First-principles data

formula & symmetry & case & method & remark & result \\
\hline
Ca₂As (calcium arsenide) & I4/mmm, no. 139 & - & DFT-PBE & doubtful & single-crystal elastic constant C44 28.11 GPa; Poisson's ratio from the Hill-averaged bulk and shear moduli 0.189; longitudinal sound speed in the polycrystalline material 5.065 km s⁻¹; S-wave velocity of the polycrystalline material 3.138 km s⁻¹; Debye temperature from elastic constants 340.4 K \\
YSc₂InN₄ (yttrium scandium indium nitride) & I-4m2, no. 119 & - & PET-OMat-S (machine-learned potential) & - & single-crystal elastic constant C44 124.9 GPa; Poisson's ratio from the Hill-averaged bulk and shear moduli 0.225; longitudinal sound speed in the polycrystalline material 7.461 km s⁻¹; S-wave velocity of the polycrystalline material 4.445 km s⁻¹; Debye temperature from elastic constants 626.9 K \\
AlGaN2 & P4/mmm & on the lattice of ScGaN2 & PET-OMat-S (machine-learned potential) & - & single-crystal elastic constant C44 189.4 GPa \\
KVO₂ (potassium vanadium oxide) & P4/mmm, no. 123 & - & MACE-MPA-0 (machine-learned potential) & - & single-crystal elastic constant C44 68.01 GPa; Poisson's ratio from the Hill-averaged bulk and shear moduli 0.239; longitudinal sound speed in the polycrystalline material 7.313 km s⁻¹; S-wave velocity of the polycrystalline material 4.281 km s⁻¹; Debye temperature from elastic constants 599.8 K \\